{"compound": "AuIn2Cu2Sb", "space_group": "R-3m", "method": "PBEsol", "bulk modulus [GPa]": 85}
{"compound": "AgAlTe2", "space_group": "P-4m2", "method": "rVV10", "bulk modulus [GPa]": 44}
{"compound": "Ag₂Al", "space_group": "Fm3̄m, #225", "method": "r2SCAN", "bulk modulus [GPa]": 82}
{"compound": "Tb2B", "space_group": "R-3m", "method": "SevenNet-l3i5 (machine-learned potential)", "remark": "doubtful: it relaxed to a cell whose proportions differ from the given one's by over 8%", "bulk modulus [GPa]": 33}